Calculated properties

1. Ba$_{2}$Cl$_{3}$F (Pn$\bar{3}$m): PET-OMAD-S (machine-learned potential) mean atomic volume 29.3 A^3/atom
2. TiSnC2 (P-4m2): PET-MAD-S 1.6 (machine-learned potential) elastic constant C$_{44}$ 70.24 GPa, ν (Hill average) 0.321, isotropic aggregate V$_{P}$ 6.477 km/s, aggregate shear-wave velocity V$_{S}$ 3.325 km/s, θ$_{D}$ from elastic constants 453.4 K